lone copper adatom at an A step on Cu(111) whose edge has bismuth in every second site | RPBE (remark: the same calculation in r2SCAN+rVV10 missed its lab check on barriers; the adatom is metastable, as it's lower once it enters or rearranges the surface; the added element's arrangement is assumed) | hop barrier on the terrace at the top of the step 0.070 eV | diffusion barrier for hopping along the lower step edge 0.206 eV | downhill hopping barrier across the step, from the upper edge 0.702 eV | saddle-point energy for hopping down the step relative to the terrace-diffusion saddle point 0.632 eV | push-out barrier for step descent, from the upper edge 0.386 eV | E_ES (exchange), descent saddle relative to terrace saddle 0.317 eV